Simulation summary

| Formula | Case | Theory | Remark | Core-level C 1s binding energy (from the Fermi level, calibrated to one measured line) [eV] |
|---|---|---|---|---|
| bare TiN(100) | C atom (bonded to 2 H and 2 C; one of 4 alike) of intact adsorbed HexSH, coverage 0.86 per nm² | PBEsol ΔSCF on r2SCAN+rVV10 geometries | its lab check passed, but had no case like this; the hole is probably overscreened in this small cell | 286.17 |